Calculated properties

r2SCAN on HSE06 geometries predicts that Al on Si's site next to O on C's site in 4H-SiC in P63mc (4H polytype, charge 0, spin 1/2, on the hexagonal site of C and the quasi-cubic site of Si, about C1 symmetry, nucleus: Si with 4 C at 1.87 to 1.89 Å, 2.9 Å from the atom with the most spin, the highest in isotropic coupling's size of 3 such) has a Voronoi atomic spin population ρ of 0.028 electrons.

r2SCAN on HSE06 geometries predicts that the Mg(Hf)–Sc(Hf) complex in monoclinic HfO2 in P21/c, No. 14 (charge 0, spin 1/2, about C1 symmetry, nucleus: Hf with 7 O at 2.03 to 2.30 Å, 2.3 Å from the atom with the most spin) has a Voronoi atomic spin population ρ of -0.001 electrons.